Crystal & System & Functional & Remark & Result \\
\hline
amorphous indium gallium zinc oxide with an atomic ratio of In:Ga:Zn = 2:1:3 & In atom (neighbours O at 2.08, 2.10, 2.14, 2.16 and 2.16 Å; nearest metal Zn at 2.93 Å; 5.45 Å from the defect) at an O vacancy (charge +1; the missing O was bonded to 2 In and 2 Zn; nearest metals In at 1.8 Å, Zn at 1.8 Å, Zn at 2.4 Å, In at 2.4 Å and Zn at 3.7 Å) & DFT-r2SCAN & a learned potential made the glass; it may ionize in a larger cell; this form is never the stable one in HSE06 & s-channel spin population in the atom's projector augmented-wave sphere 0.002 electrons; l = 1 projected spin population in the atom's PAW augmentation sphere 0.002 electrons; net spin of d character in the atom's projector augmented-wave sphere 0.001 electrons \\
amorphous indium gallium zinc oxide with an atomic ratio of In:Ga:Zn = 2:1:2 & Zn atom (neighbours O at 1.97, 1.97 and 2.13 Å; nearest metal Ga at 2.84 Å; 1.9 Å from the defect) with the most spin in its sphere at an O vacancy (charge +1; the missing O was bonded to 2 In, 1 Ga and 1 Zn; nearest metals Zn at 1.9 Å, In at 2.2 Å, Ga at 2.4 Å, In at 2.6 Å and Zn at 3.1 Å) & LAK on r2SCAN geometries & a learned potential made the glass; it may ionize in a larger cell; this form is never the stable one in HSE06 & s-channel spin population in the atom's projector augmented-wave sphere 0.097 electrons; l = 1 projected spin population in the atom's PAW augmentation sphere 0.050 electrons; net spin of d character in the atom's projector augmented-wave sphere -0.003 electrons \\
reduced-density amorphous InGaZnO$_4$ (ρ = 4.75 g cm⁻³) & In atom (neighbours O at 2.10, 2.11, 2.15, 2.19 and 2.22 Å; nearest metal Ga at 3.01 Å; 7.28 Å from the defect) at an O vacancy holding one H (charge 0; as H on metal; the missing O was bonded to 1 Ga and 3 Zn; nearest metals Ga at 1.6 Å, Zn at 1.8 Å, Zn at 2.2 Å, Zn at 3.7 Å and Zn at 3.8 Å) & LAK on r2SCAN geometries & a learned potential made the glass; this form is never the stable one in HSE06 & s-channel spin population in the atom's projector augmented-wave sphere 0.003 electrons; l = 1 projected spin population in the atom's PAW augmentation sphere 0.002 electrons; net spin of d character in the atom's projector augmented-wave sphere 0.000 electrons \\
amorphous indium gallium zinc oxide with an atomic ratio of In:Ga:Zn = 5:1:6 & Zn atom (neighbours O at 1.86, 1.95 and 1.98 Å; H at 1.75 Å; nearest metal Zn at 2.60 Å; 1.75 Å from the defect) at an O vacancy holding one H (charge 0; as H on metal; the missing O was bonded to 2 In and 2 Zn; nearest metals Zn at 1.9 Å, Zn at 2.1 Å, In at 2.1 Å, In at 2.3 Å and In at 3.7 Å) & LAK on r2SCAN geometries & a learned potential made the glass; this form is never the stable one in HSE06 & s-channel spin population in the atom's projector augmented-wave sphere 0.002 electrons; l = 1 projected spin population in the atom's PAW augmentation sphere 0.019 electrons; net spin of d character in the atom's projector augmented-wave sphere 0.022 electrons \\
amorphous oxide of Ga and Zn in the atomic ratio 5:1 & H atom (neighbours Zn at 1.64 Å (which has 3 O); nearest O at 2.26 and 2.38 Å; H at 2.12 Å) with the most spin in its sphere at an O vacancy holding two H (charge +1; as two H on metals; the missing O was bonded to 2 Ga and 2 Zn; nearest metals Ga at 2.0 Å, Zn at 2.0 Å, Zn at 2.3 Å, Ga at 2.4 Å and Ga at 3.3 Å) & HSE06 on r2SCAN geometries & a learned potential made the glass; this form is never the stable one in HSE06 & s-channel spin population in the atom's projector augmented-wave sphere 0.232 electrons \\
amorphous oxide of In and Zn in the atomic ratio 1:2 & Zn atom (neighbours O at 1.89, 1.93 and 1.97 Å; nearest metal Zn at 2.77 Å; 2.26 Å from the defect) at an O vacancy (charge +1; the missing O was bonded to 2 In and 2 Zn; nearest metals In at 2.0 Å, Zn at 2.3 Å, Zn at 2.5 Å, In at 2.7 Å and Zn at 3.2 Å) & HSE06 on r2SCAN geometries & a learned potential made the glass; it may ionize in a larger cell; this form is never the stable one in HSE06 & s-channel spin population in the atom's projector augmented-wave sphere 0.022 electrons; l = 1 projected spin population in the atom's PAW augmentation sphere 0.031 electrons; net spin of d character in the atom's projector augmented-wave sphere 0.010 electrons \\
amorphous indium gallium zinc oxide with an atomic ratio of In:Ga:Zn = 1:3:6 & Zn atom (neighbours O at 1.92, 1.96, 1.97 and 1.98 Å; nearest metal Zn at 2.97 Å; 4.26 Å from the defect) at interstitial H (charge 0; as H on metal; nearest metals Ga at 1.8 Å, Ga at 2.5 Å, Zn at 2.7 Å, Zn at 3.1 Å and Zn at 3.3 Å) & HSE06 on r2SCAN geometries & a learned potential made the glass; this form is never the stable one in HSE06 & s-channel spin population in the atom's projector augmented-wave sphere -0.001 electrons; l = 1 projected spin population in the atom's PAW augmentation sphere 0.004 electrons; net spin of d character in the atom's projector augmented-wave sphere 0.009 electrons \\
amorphous In-Ga-Zn oxide (In:Ga:Zn = 1:1:4) & O atom (neighbours Zn at 1.91 Å (which has 5 O), Zn at 1.96 Å (4 O), In at 2.06 Å (5 O); 2.45 Å from the defect) at interstitial H (charge 0; as H on metal; nearest metals Zn at 1.7 Å, Zn at 2.0 Å, Zn at 3.0 Å, Zn at 3.2 Å and In at 3.3 Å) & DFT-r2SCAN & a learned potential made the glass; the structure isn't a minimum in HSE06; this form is never the stable one in HSE06 & s-channel spin population in the atom's projector augmented-wave sphere 0.004 electrons; l = 1 projected spin population in the atom's PAW augmentation sphere 0.070 electrons \\
amorphous oxide of In and Zn in the atomic ratio 1:1 & O atom (neighbours Zn at 1.98 Å (which has 5 O), Zn at 2.02 Å (4 O), Zn at 2.02 Å (4 O), In at 2.16 Å (5 O); 2.42 Å from the defect) at interstitial H (charge 0; as H on metal; nearest metals Zn at 1.7 Å, In at 2.1 Å, In at 2.4 Å, In at 3.0 Å and In at 3.3 Å) & DFT-r2SCAN & a learned potential made the glass; the structure isn't a minimum in HSE06; this form is never the stable one in HSE06 & s-channel spin population in the atom's projector augmented-wave sphere 0.004 electrons; l = 1 projected spin population in the atom's PAW augmentation sphere 0.133 electrons \\
amorphous oxide of Ga and Zn in the atomic ratio 2:1 & Ga atom (neighbours O at 1.81, 1.82 and 2.00 Å; nearest metal Ga at 2.65 Å; 2.53 Å from the defect) with the most spin in its sphere at an O vacancy holding one H (charge 0; as H on metal; the missing O was bonded to 2 Ga and 2 Zn; nearest metals Zn at 1.7 Å, Ga at 2.1 Å, Zn at 2.4 Å, Ga at 2.5 Å and Ga at 3.5 Å) & DFT-r2SCAN & a learned potential made the glass; this form is never the stable one in HSE06 & s-channel spin population in the atom's projector augmented-wave sphere 0.081 electrons; l = 1 projected spin population in the atom's PAW augmentation sphere 0.082 electrons; net spin of d character in the atom's projector augmented-wave sphere 0.017 electrons \\
amorphous oxide of In and Ga in the atomic ratio 1:2 & Ga atom (neighbours O at 1.92, 1.96, 1.98, 2.00, 2.00 and 2.05 Å; nearest metal Ga at 2.86 Å; 4.53 Å from the defect) at an O vacancy (charge +1; the missing O was bonded to 2 In and 1 Ga; nearest metals Ga at 1.9 Å, In at 2.1 Å, In at 2.7 Å, Ga at 3.5 Å and Ga at 3.5 Å) & HSE06 on r2SCAN geometries & a learned potential made the glass; this form is never the stable one in HSE06 & s-channel spin population in the atom's projector augmented-wave sphere 0.002 electrons; l = 1 projected spin population in the atom's PAW augmentation sphere 0.000 electrons; net spin of d character in the atom's projector augmented-wave sphere 0.000 electrons \\
amorphous indium gallium zinc oxide with an atomic ratio of In:Ga:Zn = 1:3:2 & O atom (neighbours Zn at 1.90 Å (which has 4 O), Ga at 1.91 Å (4 O), Ga at 1.93 Å (4 O); 1.77 Å from the defect) at an O vacancy (charge +1; the missing O was bonded to 2 Ga and 1 Zn; nearest metals Ga at 1.7 Å, Ga at 1.7 Å, Zn at 2.6 Å, Ga at 3.3 Å and Zn at 3.5 Å) & HSE06 on r2SCAN geometries & a learned potential made the glass; this form is never the stable one in HSE06 & s-channel spin population in the atom's projector augmented-wave sphere 0.010 electrons; l = 1 projected spin population in the atom's PAW augmentation sphere 0.049 electrons \\
amorphous oxide of Ga and Zn in the atomic ratio 1:2 & Zn atom (neighbours O at 1.93, 1.95, 2.00 and 2.09 Å; nearest metal Zn at 2.91 Å; 2.7 Å from the defect) at interstitial H (charge 0; as H on metal; nearest metals Zn at 1.6 Å, Zn at 1.7 Å, Ga at 2.6 Å, Zn at 2.7 Å and Zn at 2.9 Å) & LAK on r2SCAN geometries & a learned potential made the glass; the structure isn't a minimum in HSE06; this form is never the stable one in HSE06 & s-channel spin population in the atom's projector augmented-wave sphere -0.004 electrons; l = 1 projected spin population in the atom's PAW augmentation sphere -0.003 electrons; net spin of d character in the atom's projector augmented-wave sphere 0.010 electrons \\
amorphous oxide of In and Zn in the atomic ratio 1:3 & H atom (neighbours Zn at 1.74 Å (which has 5 O), Zn at 1.84 Å (4 O); nearest O at 2.30 and 2.35 Å) with the most spin in its sphere at interstitial H (charge 0; as H on metal; nearest metals Zn at 1.7 Å, Zn at 1.8 Å, Zn at 2.8 Å, Zn at 2.9 Å and In at 2.9 Å) & HSE06 on r2SCAN geometries & a learned potential made the glass; the structure isn't a minimum in HSE06; this form is never the stable one in HSE06 & s-channel spin population in the atom's projector augmented-wave sphere 0.229 electrons \\
amorphous indium gallium zinc oxide with an atomic ratio of In:Ga:Zn = 3:1:1 & O atom (neighbours Zn at 1.95 Å (which has 4 O), Zn at 1.98 Å (3 O), Zn at 2.03 Å (4 O), Zn at 2.11 Å (4 O); 2.7 Å from the defect) at an O vacancy holding two H (charge +1; as two H on metals; the missing O was bonded to 1 In and 3 Zn; nearest metals Zn at 2.0 Å, Zn at 2.1 Å, In at 2.2 Å, Zn at 2.8 Å and Zn at 3.3 Å) & LAK on r2SCAN geometries & a learned potential made the glass; the structure isn't a minimum in HSE06; this form is never the stable one in HSE06 & s-channel spin population in the atom's projector augmented-wave sphere 0.002 electrons; l = 1 projected spin population in the atom's PAW augmentation sphere 0.084 electrons \\
amorphous In-Ga-Zn oxide (In:Ga:Zn = 2:1:1) & In atom (neighbours O at 2.14, 2.18, 2.19, 2.20, 2.27 and 2.29 Å; nearest metal Ga at 3.02 Å; 3.91 Å from the defect) at an O vacancy (charge +1; the missing O was bonded to 2 In and 1 Ga; nearest metals In at 1.9 Å, Ga at 2.2 Å, In at 2.2 Å, Zn at 3.8 Å and In at 3.9 Å) & DFT-r2SCAN & a learned potential made the glass; this form is never the stable one in HSE06 & s-channel spin population in the atom's projector augmented-wave sphere -0.001 electrons; l = 1 projected spin population in the atom's PAW augmentation sphere -0.001 electrons; net spin of d character in the atom's projector augmented-wave sphere 0.000 electrons \\